* aqueous species Ti(H3SiO4)(OH)2(H2O)3⁺, octahedral, singlet, ligand bound by 1 O, protonated at O ×3; ligand, in any protonation state: silicate: B3LYP-D4/C-PCM with 12 explicit outer waters mean Ti–O_ligand bond distance 1.848 Å, mean bond length ⟨Ti–OH⟩ 1.825 Å, mean Ti–O(water) bond distance 2.169 Å, no. of H-bonds donated to outer H₂O 10, number of H-bonds accepted from outer-shell waters 6